[r2SCAN+rVV10 with HSE06 band edges] Cc Cu2GeS3(010) with a Pm-3m MgAu(110) overlayer (remark: this method failed a lab check: a barrier's change between two metals on one substrate): electron barrier = 0.51 eV, hole barrier = 0.72 eV
[r2SCAN+rVV10 with HSE06 band edges] P3121 Te(10-10) with a Pnma Ir3Si4(100) overlayer (remark: this method failed a lab check: a barrier's change between two metals on one substrate): electron barrier = 0.26 eV, hole barrier = 0.15 eV
[r2SCAN with HSE06 band edges] FePt3/ZnO(10-10) metal-semiconductor junction (remark: this method failed its lab check): electron barrier = 0.41 eV, hole barrier = 2.09 eV
[r2SCAN+rVV10 with HSE06 band edges] Fd-3m Ge(111) with a P63/mmc V2GaC(0001) overlayer (remark: this method failed a lab check: a barrier's change between two metals on one substrate): electron barrier = 0.65 eV, hole barrier = 0.02 eV